Simulation summary

rhombohedral SrPdH2 (space group R-3m)
functional: PBEsol
remark: without LO-TO splitting
highest phonon wavenumber at q = 0 (without LO–TO splitting): 1847 cm^-1

cubic TiCuAl6 (space group Fm-3m)
functional: PET-OMAD-S (machine-learned potential)
B_0: 76 GPa

hexagonal Zr5MoN6 (space group P-6m2)
functional: AM05
E_form: -1.5 eV/atom

tetragonal SrTiPt2Ga (space group I-4m2)
functional: r2SCAN
remark: without LO-TO splitting
highest phonon wavenumber at q = 0 (without LO–TO splitting): 247 cm^-1

orthorhombic K2SnBrI3 (space group Immm)
functional: HLE16
CBM effective mass: 0.21 m_0

rhombohedral TiMoC2 (space group R3m)
functional: r2SCAN+SOC
E_form: -0.6 eV/atom

orthorhombic PNbO4 (space group Cmcm)
functional: EV93
orientationally averaged effective hole mass (harmonic average): 1.717 m_0

tetragonal Sn2Cu (space group I4/mcm)
functional: PBEsol
E_form: 0.0 eV/atom

rhombohedral Cd2Sc2O5 (space group R3m)
functional: HSE06
computed smallest valence-to-conduction band gap at the same k-point: 3.116 eV
orientationally averaged effective hole mass (harmonic average): 0.975 m_0

rhombohedral Cd2Fe3Si (space group R-3m)
functional: HSE06
min. optical phonon freq. at Γ (imag. as negative): 108.2 cm^-1

tetragonal Ta3Cr (space group P4/mmm), biaxial ε_∥ = -1%, (100) plane
functional: HSE06
N(E) within ~0.2 eV of E_F: 0.863 states/eV per atom
Fermi velocity averaged over the Fermi surface: 5.118 10⁵ m/s
E(ε) − E(0): 2.880 meV atom⁻¹
half-trace of the in-plane stress tensor (compression negative): -2.944 GPa

rutile SnO2 (space group P42/mnm), -3% uniaxial strain parallel to [110]
functional: WC
computed bandgap energy: 1.1 eV
experiment: unstrained SnO2 (P42/mnm): band gap = 3.6 eV (bulk)

monoclinic MgMn3SeSTe2 (space group Pm), cell parameters taken from MgCd3SeSTe2
functional: r2SCAN
remark: without LO-TO splitting
highest phonon wavenumber at q = 0 (without LO–TO splitting): 258 cm^-1

orthorhombic Cd3PbTe4 (space group Pmm2), cell parameters taken from Cd3HgTe4
functional: HSE06
computed smallest valence-to-conduction band gap at the same k-point: 2.179 eV

tetragonal ZrTiAu8 (space group P4/m)
functional: PBEsol+SOC
remark: doubtful
N(E) within ~0.2 eV of E_F: 0.516 states/eV per atom

cubic MgTiAuCu (space group F-43m)
functional: rVV10
c44: 70.28 GPa
Poisson's ratio (Hill): 0.332
polycrystalline longitudinal sound velocity: 4.414 km/s
speed of sound (shear waves, polycrystal): 2.215 km/s
Debye temperature from elastic constants: 290.9 K

trigonal GaAl2P2Sb (space group P3m1)
functional: PBEsol
c44: 33.88 GPa
Poisson's ratio (Hill): 0.270
calculated Vickers hardness (empirical relation): 5.897 GPa
polycrystalline longitudinal sound velocity: 5.788 km/s
speed of sound (shear waves, polycrystal): 3.247 km/s
Debye temperature from elastic constants: 378.5 K

tetragonal AgCuScAlS4 (space group I-4)
functional: r2SCAN
mean atomic volume: 21 Å³/atom

tetragonal Mg4LaSi3 (space group P4/mmm)
functional: PBEsol
N(E) within ~0.2 eV of E_F: 0.304 states/eV per atom
Voigt–Reuss–Hill shear modulus: 39.96 GPa
Hill-averaged Young's modulus: 99.30 GPa
c11: 127.5 GPa
c12: 25.97 GPa
c13: 39.66 GPa

hexagonal Hf2Ti2Al3 (space group P6/mmm)
functional: HSE06
E_form: -0.3 eV/atom

monoclinic Hg4SSe3 (space group Cm)
functional: MACE-MPA-0 (machine-learned potential)
mean atomic volume: 30 Å³/atom

monoclinic Mg3Zn3HfO8 (space group C2/m)
functional: SOGGA
one-third of the trace of the high-frequency dielectric tensor: 4.181
static refractive index n(0) averaged over directions: 2.045

cubic Ca6PtO8 (space group Fm-3m)
functional: r2SCAN
min. optical phonon freq. at Γ (imag. as negative): 144.8 cm^-1
lattice thermal conductivity at 300 K, averaged over x, y and z: 12.38 W m⁻¹ K⁻¹
average κ_L at 300 K (isotopically pure): 12.54 W m⁻¹ K⁻¹

Nb2TiMo (space group Cmm2), on the lattice of Nb2WMo
functional: PBEsol
room-temperature resistivity: 34 uOhm cm